Simulation summary

crystal & symmetry & system & method & remark & result \\
\hline
hexagonal MoRu & P-6m2 & - & DFT-PBEsol & - & mean atomic volume 14.3 A^3/atom \\
SnGe & Pm & P substituting for Ge (next to 2 Ge and 2 Sn), 12.5% P & DFT-PBEsol & - & length of lattice vector a 5.994 Å; unit-cell parameter b 4.403 Å; cell parameter along the c axis 8.578 Å; average distance from the dopant site to its 4 nearest neighbors 2.539 Å; relative change in mean atomic volume -0.676 % \\
orthorhombic Mg2CdO3(010) slab & Immm & film thickness 9.0 Å & PBE0@PBE & - & calculated band gap E_g 3.95 eV \\
rhombohedral TaAsCl & R3m & 2D sheet, 1-layer-thick film & DFT (LDA) & - & cleavage energy 0.23 J/m^2 \\
trigonal TiSi3C4(11-20) slab & P3m1 & film thickness 4.7 Å & PET-MAD-S 1.6 (machine-learned potential) & - & E_surf 2.53 J/m^2 \\
Bi2BrI3Cl2 & - & 2D sheet & PET-MAD-S 1.6+D3(BJ) (machine-learned potential) & - & formation energy -0.90 eV per atom \\
ZrSiC2 & P3m1 & Nb substituting for Zr (site 1 of 3), 16.7% Nb & DFT-PBE & doubtful: the moment doesn't fit the electron count, so bands are partly filled on this k-mesh & total magnetic moment per cell 0.594 μB; maximum local spin moment 0.121 μB \\
tetragonal In2GaP3(100) slab & I-4m2 & film thickness 6.1 Å & PBEsol+D3(BJ) & - & calculated band gap E_g 0.35 eV \\
delta′-NbN(10-10) slab & - & film thickness 10.2 Å & DFT-PBEsol & - & mean NN distance 2.152 Å; slab thickness between the outermost nuclei 9.015 Å; min. internuclear distance 2.118 Å \\
alpha-ZrSi(100) slab & Pnma & film thickness 3.5 Å & DFT-PBEsol & - & DOS within ~0.2 eV of E_F 0.805 states/eV per atom \\
rhombohedral Si2CGe(11-20) slab & R3m & film thickness 3.6 Å & PBE+D3 & - & valence band maximum below the vacuum level 5.01 eV \\
AuAg & P-6m2 & - & DFT-PBE & - & DOS within ~0.2 eV of E_F 0.292 states/eV per atom; average Fermi velocity 12.81 10⁵ m/s \\
rhombohedral AuScO2 & R-3m & - & DFT-PBEsol & - & length of lattice vector a 3.221 Å; cell parameter along the c axis 18.16 Å \\
tetragonal SrCu2B2O6 & I4/mcm & - & DFT-HSE06 & not the ground state & net spin moment 0.18 Bohr magnetons per atom \\
tetragonal ZrMnAuIn(110) slab & P4mm & film thickness 4.9 Å & DFT-PBE & - & work function Φ 4.17 eV \\
orthorhombic WGeSi(100) slab & Cmmm & film thickness 9.3 Å & PET-OMAD-S (machine-learned potential) & - & E_surf 1.90 J/m^2 \\